First-principles data

Crystal, Space group, System, Method, Result
orthorhombic cesium rubidium nickel chloride CsRbNiCl5, Imm2, -, DD-r2SCANH, largest spin moment on one atom 1.209 μB
triclinic Y6GeP2Se3, P-1, "neutral Se-site vacancy (site 1 of 2), supercell of 36 atoms", LDA, density of states within about 0.4 eV of the Fermi level 0.328 states/eV per atom
TiPt2Al, P4/mmm, -, PET-OMat-S (machine-learned potential), volume 15.1 Å³ per atom
monoclinic indium aluminum sulfide InAlS3, C2/m, "neutral antisite Al on the In sublattice, 30-atom supercell, referenced to the pure elements", SevenNet-0+D3(BJ) (machine-learned potential), formation energy -1.11 eV